First-principles data

1. 3R-MoS2 in R3m: PBE+D2 mean clamped-ion dielectric constant 13.09 [experimental value: MoS2 (2H, P63/mmc): electronic permittivity = 6.25 (single crystal, along c, 298 K, infrared reflectance)]
2. ordered TiSn0.5Si0.5O4 in Pmmm: GGA-PBEsol (remark: doubtful) mean clamped-ion dielectric constant 5.766, mean long-wavelength refractive index 2.401
3. CeOTe in F-43m: DFT-LDA (remark: doubtful) mean clamped-ion dielectric constant 17.45, mean long-wavelength refractive index 4.177
4. rhombohedral potassium niobate in R3m: PBE+D2 mean clamped-ion dielectric constant 5.119, mean long-wavelength refractive index 2.262, optical birefringence (extraordinary minus ordinary) -0.123 [experimental value: KNbO3 (Amm2): electronic permittivity = 4.5 (single crystal, at 1060 nm, square of refractive index at 1.06 um), refractive index = 2.33 (at 633 nm); KNbO3 (orthorhombic, Amm2): size of the birefringence = 0.1789 (single crystal, at 532 nm)]